Calculated properties

Na2LiBi3S6 (space group C2/m)
functional: r2SCAN
remark: doubtful: the cell and its end members may not have kept one structure
ΔH_mix relative to NaBiS2 (R-3m) and LiBiS2 (R-3m): 5.778 meV per atom